First-principles data

r²SCAN+rVV10 gives BaCaMgAsP (Cmc2_1) (remark: without LO-TO splitting) a highest optical phonon frequency at Γ of 327 cm^-1.